First-principles data

Crystal; Case; Functional; Remark; Result
gaseous SiH(NEt2); name: (diethylamido)hydridosilicon; G0W0@ωB97X-D3(BJ)//ωB97X-D3(BJ); not checked against measurements; "binding energy of occupied level 14 (counted from the highest, with levels of like energy grouped) 21.1 eV; binding energy of occupied level 15 (counted from the highest, with levels of like energy grouped) 23.3 eV; binding energy of occupied level 16 (counted from the highest, with levels of like energy grouped) 24.6 eV; binding energy of occupied level 17 (counted from the highest, with levels of like energy grouped) 28.0 eV"
gaseous Ga(C5Me5); name: (pentamethylcyclopentadienyl)gallium; G0W0@ωB97X-D3(BJ)//ωB97X-D3(BJ); not checked against measurements; "binding energy of occupied level 14 (counted from the highest, with levels of like energy grouped) 22.6 eV; binding energy of occupied level 15 (counted from the highest, with levels of like energy grouped) 22.9 eV; binding energy of occupied level 16 (counted from the highest, with levels of like energy grouped) 24.4 eV; binding energy of occupied level 17 (counted from the highest, with levels of like energy grouped) 24.5 eV; binding energy of occupied level 18 (counted from the highest, with levels of like energy grouped) 24.6 eV; binding energy of occupied level 19 (counted from the highest, with levels of like energy grouped) 26.9 eV"
gaseous PhSH; name: benzenethiol; G0W0@ωB97X-D3(BJ)//ωB97X-D3(BJ); not checked against measurements; "binding energy of occupied level 14 (counted from the highest, with levels of like energy grouped) 22.3 eV; binding energy of occupied level 15 (counted from the highest, with levels of like energy grouped) 23.8 eV; binding energy of occupied level 16 (counted from the highest, with levels of like energy grouped) 24.5 eV; binding energy of occupied level 17 (counted from the highest, with levels of like energy grouped) 26.7 eV"
gaseous GeMe3(NHtBu); name: (tert-butylamino)trimethylgermane; G0W0@ωB97X-D3(BJ)//ωB97X-D3(BJ); not checked against measurements; "binding energy of occupied level 14 (counted from the highest, with levels of like energy grouped) 22.1 eV; binding energy of occupied level 15 (counted from the highest, with levels of like energy grouped) 22.7 eV; binding energy of occupied level 16 (counted from the highest, with levels of like energy grouped) 23.9 eV; binding energy of occupied level 17 (counted from the highest, with levels of like energy grouped) 27.0 eV"